Simulation summary

Formula & Symmetry & System & Functional & Remark & Result \\
\hline
ordered AlP0.75As0.25 & R3m & at 6 GPa & GFN1-xTB (tight binding) & - & volume per atom 20 Å3/atom \\
AlGa2PSb2 & P3m1 & (10-10)-plane biaxial strain: +2% & PBEsol & without LO-TO splitting & highest phonon wavenumber at q = 0 (without LO–TO splitting) 329 cm-1 \\
ZnHg2MgSe4 & R3m & +2.4% strain along the [0001] axis, no transverse cell relaxation & PBEsol & - & ΔE vs. the undeformed cell 4.003 meV per atom; tension-positive uniaxial stress 2.006 GPa \\
TaWCo4 & Cmmm & on the lattice of TaWMo4 & AM05 & - & theoretical band gap Eg 0.0 eV \\
In3AuSr2 & Cm & - & LDA & - & density of states within about 0.2 eV of the Fermi energy 0.492 states/eV per atom \\
CoBiTe & Pmn21 & - & r2SCAN & - & a-axis lattice constant 3.912 Å; cell parameter along the b axis 5.382 Å; cell length c 6.350 Å; D_calc 9.826 g/cc; average distance from each atom to its closest neighbor 2.566 Å \\
Ni2CaGe2 & I4/mmm & - & LAK & - & volume per atom 17 Å3/atom \\
berndtite (SnS2) & P-3m1 & -3% uniaxial deformation along [1-100] & PET-OMAD-S+D3(BJ) (machine-learned potential) & - & volume per atom 21 Å3/atom \\